Calculated properties

r²SCAN+rVV10 run on AlMeCl2 adsorbed on α-cristobalite SiO2(101) with 2.4 OSiMe3 and 2.4 OH per nm², coverage 0.61 per nm², intact (remark: distant slab atoms move, so it may depend on the cell's size; one of several forms of this termination) finished: d_min(Al_ads-O_surf) = 1.92 Å, smallest H-acceptor separation among surface-donated O-H···Cl hydrogen bonds = 2.45 Å, largest change in Al–Cl bond distance upon adsorption = 0.065 Å, largest change in Al–C bond distance upon adsorption = 0.019 Å, largest change in C–H bond distance upon adsorption = 0.004 Å